Simulation summary

Within PBEsol ΔSCF on r2SCAN+rVV10 geometries, a C atom (bonded to H, O and 2 C) of intact adsorbed iPrOH on aminated monoclinic HfO2(001), with 3.8 bridging NH2 and 3.8 bridging OH per nm² (coverage 0.95 per nm²) (remark: not checked against measurements; the surface is metastable, as it has a lower form) is found to have a core-level C 1s binding-energy shift relative to C bonded to H, O and 2 C in gaseous iPrOH of -0.60 eV.
Within r2SCAN+rVV10, Sn_5/CoSi$_2$(111) (bare, Si-Co-Si-terminated) (lowest flat-lying form) is found to have a minimum Sn-Sn interatomic distance in the cluster of 3.29 angstrom, a d$_{min}$ to surface Co of 2.69 angstrom, a Bader charge transfer from the cluster to the support (positive when the cluster loses electrons) of 1.46 e, a total Hirshfeld spin moment of the cluster of 0.0 μB and a cluster–substrate binding energy excluding the relaxation of the detached cluster (positive = bound) of 11.66 eV.
W/Pt(2 ML)/Ru(0001) (single adatom, pseudomorphic film) was studied in transition-state theory on r2SCAN+rVV10 (remark: not checked against measurements; the adatom is metastable, as it's lower once it enters or rearranges the surface; the added element's arrangement is assumed; the prefactor is assumed, and may be tenfold off), where its single-path hopping rate in the most favorable direction at 25 °C equals 1.3e+10 s⁻¹, its single-path hopping rate in the most favorable direction at 100 °C equals 5.5e+10 s⁻¹ and its single-path hopping rate in the most favorable direction at 250 °C equals 3.2e+11 s⁻¹.
An O atom (bonded to 1 In, 1 Ga and 1 Zn; 3.61 Å from the defect) at an O vacancy with two H 3.6 and 3.9 Å away (charge +2; as one H on metal and a hydroxyl; the missing O was bonded to 1 In and 3 Zn; the metals nearest to the vacant site are Zn at 1.7 Å, Zn at 2.2 Å, Zn at 2.2 Å, In at 2.5 Å and Zn at 3.0 Å) in amorphous 2:1:3 indium-gallium-zinc oxide was studied in DFT (r2SCAN) (remark: not checked against measurements; a learned potential made the glass; without the cell's charged background, about 0.2 eV higher per unit of positive charge; with the core hole its sign may differ), where its initial-state O 1s binding energy relative to the average for oxygen in the defect-free film equals 0.33 eV and its initial-state ΔBE(O 1s) vs. the same atom without the defect equals 0.02 eV.